Computed values

crystal	symmetry	method	result
ZnMgPbF6	P-31c, No. 163	r²SCAN with spin–orbit coupling	spin-splitting energy ΔE (VB) 0.00 meV; VB spin-splitting coefficient α 0.00 eV Å; spin-splitting energy ΔE (CB) 0.00 meV; conduction-band spin-splitting constant α 0.00 eV Å
C8H10O4	P-1, No. 2	r²SCAN with spin–orbit coupling	spin-splitting energy ΔE (VB) 0.00 meV; VB spin-splitting coefficient α 0.00 eV Å; spin-splitting energy ΔE (CB) 0.00 meV; conduction-band spin-splitting constant α 0.00 eV Å
InKS2	R-3m, No. 166	r²SCAN with spin–orbit coupling	spin-splitting energy ΔE (VB) 0.00 meV; VB spin-splitting coefficient α 0.00 eV Å; spin-splitting energy ΔE (CB) 0.00 meV; conduction-band spin-splitting constant α 0.00 eV Å
VMg2N3	C2/c, No. 15	r²SCAN with spin–orbit coupling	spin-splitting energy ΔE (VB) 0.00 meV; VB spin-splitting coefficient α 0.00 eV Å; spin-splitting energy ΔE (CB) 0.00 meV; conduction-band spin-splitting constant α 0.00 eV Å
C7H2Ag2O6	C2/c	r²SCAN with spin–orbit coupling	spin-splitting energy ΔE (VB) 0.00 meV; VB spin-splitting coefficient α 0.00 eV Å; spin-splitting energy ΔE (CB) 0.00 meV; conduction-band spin-splitting constant α 0.00 eV Å
C10H2N4O8Pb3	C2/c, No. 15	r²SCAN with spin–orbit coupling	spin-splitting energy ΔE (VB) 0.00 meV; VB spin-splitting coefficient α 0.00 eV Å; spin-splitting energy ΔE (CB) 0.00 meV; conduction-band spin-splitting constant α 0.00 eV Å
MgZnIn2F6	Fm-3m	r²SCAN with spin–orbit coupling	spin-splitting energy ΔE (VB) 0.00 meV; VB spin-splitting coefficient α 0.00 eV Å; spin-splitting energy ΔE (CB) 0.00 meV; conduction-band spin-splitting constant α 0.00 eV Å
ZrCuRbS3	Cmcm, No. 63	r²SCAN with spin–orbit coupling	spin-splitting energy ΔE (VB) 0.00 meV; VB spin-splitting coefficient α 0.00 eV Å; spin-splitting energy ΔE (CB) 0.00 meV; conduction-band spin-splitting constant α 0.00 eV Å
brannerite-type zinc metavanadate	-	r²SCAN with spin–orbit coupling	spin-splitting energy ΔE (VB) 0.00 meV; VB spin-splitting coefficient α 0.00 eV Å; spin-splitting energy ΔE (CB) 0.00 meV; conduction-band spin-splitting constant α 0.00 eV Å
NbSnO4	Cm, No. 8	r²SCAN with spin–orbit coupling	spin-splitting energy ΔE (VB) 4 meV; spin-splitting energy ΔE (CB) 0.00 meV; conduction-band spin-splitting constant α 0.08 eV Å
NaAg2SbS4	I-42m	r²SCAN with spin–orbit coupling	spin-splitting energy ΔE (VB) 6 meV; VB spin-splitting coefficient α 0.19 eV Å; spin-splitting energy ΔE (CB) 0.00 meV
MgGeB2O6	C2/c, No. 15	r²SCAN with spin–orbit coupling	spin-splitting energy ΔE (VB) 0.00 meV; VB spin-splitting coefficient α 0.00 eV Å; spin-splitting energy ΔE (CB) 0.00 meV; conduction-band spin-splitting constant α 0.00 eV Å
AgAsSe2	R-3m, No. 166	r²SCAN with spin–orbit coupling	spin-splitting energy ΔE (VB) 0.00 meV; VB spin-splitting coefficient α 0.00 eV Å; spin-splitting energy ΔE (CB) 0.00 meV; conduction-band spin-splitting constant α 0.00 eV Å
RePbO4Cl	Pmn21, No. 31	r²SCAN with spin–orbit coupling	spin-splitting energy ΔE (VB) 2 meV; VB spin-splitting coefficient α 0.06 eV Å; spin-splitting energy ΔE (CB) 280 meV; conduction-band spin-splitting constant α 0.85 eV Å
Co2VTaGe2	Pm, No. 6	r²SCAN with spin–orbit coupling	spin-splitting energy ΔE (VB) 0.00 meV; spin-splitting energy ΔE (CB) 0.00 meV
VCuO3	Cm, No. 8	r²SCAN with spin–orbit coupling	spin-splitting energy ΔE (VB) 52 meV; spin-splitting energy ΔE (CB) 42 meV